With r2SCAN, we obtain for trigonal La3Ga3Al2SnO14 (P321) a ρ of 5.62 g/cm³, an energy relative to the most stable decomposition products of 17 meV/atom and a cohesion energy of 5.98 eV per atom. Calculations on Mg3Ag4Ga (R-3m) with r2SCAN yield a ρ of 6.82 g/cm³, an energy relative to the most stable decomposition products of 8 meV/atom, a cohesion energy of 2.59 eV per atom and a total density of states (TDOS) at EF of 0.24 per eV per atom. With r2SCAN, we obtain for orthorhombic Zr3BeP2 (Pnma) a ρ of 5.92 g/cm³, an energy relative to the most stable decomposition products of 22 meV/atom, a cohesion energy of 5.80 eV per atom and a total density of states (TDOS) at EF of 0.30 per eV per atom. Calculations on CaHf2N3 (P-3m1) with r2SCAN yield a ρ of 9.75 g/cm³, an energy relative to the most stable decomposition products of -10 meV/atom, a cohesion energy of 6.72 eV per atom and a total density of states (TDOS) at EF of 0.17 per eV per atom. With r2SCAN, we obtain for tetragonal SmNi2Sb2 (P4/nmm) a ρ of 8.70 g/cm³, an energy relative to the most stable decomposition products of 27 meV/atom and a total density of states (TDOS) at EF of 0.40 per eV per atom. Calculations on Zr4ON3 (Cmmm) with r2SCAN yield a ρ of 7.26 g/cm³, an energy relative to the most stable decomposition products of 77 meV/atom, a cohesion energy of 7.10 eV per atom and a total density of states (TDOS) at EF of 0.33 per eV per atom. With r2SCAN+rVV10, we obtain for orthorhombic Cs2TiS3 (Cmcm) a ρ of 3.70 g/cm³, an energy relative to the most stable decomposition products of -78 meV/atom and a cohesion energy of 4.28 eV per atom. With r2SCAN, we obtain for orthorhombic Ba2Sr2Au3 (Cmcm) a ρ of 6.95 g/cm³, an energy relative to the most stable decomposition products of 40 meV/atom, a cohesion energy of 3.24 eV per atom and a total density of states (TDOS) at EF of 0.80 per eV per atom.